{"formula": "trigonal CF2N2Sr2", "sg": "P-3m1", "case": "(11-20) face, 6.0 Å film", "xc": "optB88-vdW", "remark": "doubtful: it includes the strain energy of another functional's geometry", "surface energy [J/m2]": 0.76}
{"formula": "SrB6", "sg": "Pm-3m", "case": "(110) surface, 5.9 Å film", "xc": "r2SCAN", "surface energy [J/m2]": 2.94}
{"formula": "monoclinic Ni3Se4", "case": "(001) face, 10.5 Å film", "xc": "r2SCAN", "surface energy [J/m2]": 0.92}
{"formula": "orthorhombic HfNiSi3", "sg": "Cmmm", "case": "(010) face, 10.1 Å film", "xc": "r2SCAN", "surface energy [J/m2]": 1.87}
{"formula": "tetragonal Mg2Rh2Si", "sg": "P4/mbm", "case": "(100) face, 6.1 Å film", "xc": "LDA", "remark": "doubtful: it includes the strain energy of another functional's geometry", "surface energy [J/m2]": 2.07}
{"formula": "hexagonal Sc2TiZn6", "sg": "P6/mmm", "case": "(10-10) face, 12.8 Å film", "xc": "r2SCAN", "surface energy [J/m2]": 1.64}
{"formula": "rhombohedral GeNi2Sr", "sg": "R-3m", "case": "(10-10) face, 9.4 Å film", "xc": "HSE06", "remark": "doubtful: it includes the strain energy of another functional's geometry", "surface energy [J/m2]": 1.39}
{"formula": "EuCdPb", "sg": "P63mc", "case": "(11-20) surface, 10.0 Å film", "xc": "HSEsol", "remark": "doubtful: it includes the strain energy of another functional's geometry", "surface energy [J/m2]": 0.84}
{"formula": "rhombohedral AuInPd2Sc4", "sg": "R-3m", "case": "(11-20) face, 9.5 Å film", "xc": "r2SCAN", "surface energy [J/m2]": 1.16}
{"formula": "rhombohedral Al3As5B2", "sg": "R3m", "case": "(11-20) face, 5.6 Å film", "xc": "PBEsol", "remark": "doubtful: the cell isn't fully relaxed", "surface energy [J/m2]": 0.58}
{"formula": "tetragonal Sc2TiZn3", "sg": "P4/mmm", "case": "(110) face, 9.1 Å film", "xc": "vdW-DF-cx", "remark": "doubtful: it includes the strain energy of another functional's geometry", "surface energy [J/m2]": 1.70}
{"formula": "tetragonal IrLaOSb", "sg": "P4/nmm", "case": "(100) face, 8.4 Å film", "xc": "HSEsol+SOC", "remark": "doubtful: it includes the strain energy of another functional's geometry", "surface energy [J/m2]": 1.12}